crystal  space group  case  functional  result
bismuth scandate (BiScO3)  R3c, no. 161  neutral vacancy on the O sublattice (VO), oxygen-rich environment  r2SCAN  E_f 4.8 eV
(100) Pt7 Ta1 surface  P4/mmm, no. 123  -  r2SCAN  surface formation energy 1.9 J/m^2
Ca2 O8 Ti3  C2/m, no. 12  -  r2SCAN  volumetric mass density 3.66 g/cc; E_hull (compound itself excluded from the hull) 9 meV per atom; energy of cohesion 6.56 eV/atom
Na1 O3 Ti3 V1  R3m, no. 160  -  r2SCAN+rVV10  largest local moment 1.18 μB; magnetisation μ_0M 0.00 T; spin polarization ratio at the Fermi energy (absolute value) 0.00 %